Formula; Space group; Case; Method; Result; experiment
Ni6Al2B; Fm-3m, No. 225; -; r²SCAN+rVV10; bulk elastic modulus 210 GPa; -
Zr6CN2(10-1) surface; C2/m, No. 12; -; r2SCAN; specific surface energy 1.78 J/m²; -
RbAlSiO4; Pna21; -; r2SCAN; "density ρ 3.16 g/cc; formation energy with respect to competing phases -49 meV per atom; cohesive energy of the solid 5.93 eV atom⁻¹"; density = 3.14 g/cm³
YBiTe3; R3m, No. 160; -; vdW-DF-cx; ΔHf -0.81 eV atom⁻¹; -
NiSO4; Cmcm; -; r2SCAN; computed band gap 2.70 eV; -
Ba7SnW8N24; P1, No. 1; -; HSE06; ΔHf -0.50 eV atom⁻¹; -
Hg8Cd3VTe12; P1, No. 1; -; r²SCAN+rVV10; total magnetic moment per atom 0.00 μB/atom; -
Th2Zn2In(041) surface; Cmmm, No. 65; -; r2SCAN; specific surface energy 1.18 J/m²; -
Fe5Ir; Cmmm, No. 65; -; r2SCAN; ΔHf -0.11 eV atom⁻¹; -
ZnInAsTe; Pmn21, No. 31; -; DD-RSH-CAM with spin-orbit coupling; computed DD-RSH-CAM direct–fundamental gap difference Eg,dir − Eg 0.00 eV; -
brookite TiO2; Pbca; -; r2SCAN; computed band gap 2.74 eV; band gap = 3.0 eV (brookite)
BaZnOSe; Cmcm, No. 63; -; r2SCAN; bulk elastic modulus 59 GPa; -
CuGaO2; Pna21, No. 33; -; r²SCAN+rVV10; total magnetic moment per atom 0.00 μB/atom; -
Li3LaAs2; P-3m1, No. 164; -; r2SCAN; "density ρ 4.45 g/cc; formation energy with respect to competing phases -19 meV per atom; cohesive energy of the solid 3.58 eV atom⁻¹"; -
CaMg24Zn3Ni4O32; I4/mmm; -; r²SCAN+U; "density ρ 4.29 g/cc; formation energy with respect to competing phases 25 meV per atom"; -
BaRu2Sb2; I4/mmm, No. 139; -; r2SCAN; bulk elastic modulus 63 GPa; -
Mg2Al2Se3S2; P-3m1, No. 164; -; r²SCAN+rVV10; "shear modulus G 24 GPa; elastic modulus (E) 60 GPa"; -
La6Ge3N2; I4/mmm; -; r2SCAN; "shear modulus G 29 GPa; elastic modulus (E) 76 GPa"; -
TaRh; Pmma; -; r2SCAN; highest Γ-point phonon frequency without LO–TO splitting 209 cm⁻¹; -
GeSi7O16; P3121, No. 152; F interstitial; r²SCAN, against HSE06's band edges; "position of the defect's donor level below E_CBM 5.91 eV; acceptor ionization energy ΔEA from the valence band edge 1.91 eV; min(ET − EV, EC − ET) for the deepest defect level 1.91 eV"; -
La2Mo3O12; C2/c, No. 15; -; r²SCAN+U; bulk elastic modulus 59 GPa; -
Cu6SnO8; Fm-3m, No. 225; -; r2SCAN; "shear modulus G 41 GPa; elastic modulus (E) 114 GPa"; -
HfTa2N; P4/nmm, No. 129; C interstitial; r2SCAN; "lattice volume expansion due to a single carbon interstitial 4.3 Å3; ΔM_tot of the cell on adding one C atom 0.00 Bohr magnetons"; -
Y2GaSn; P21/m, No. 11; -; PBEsol; bulk elastic modulus 74 GPa; -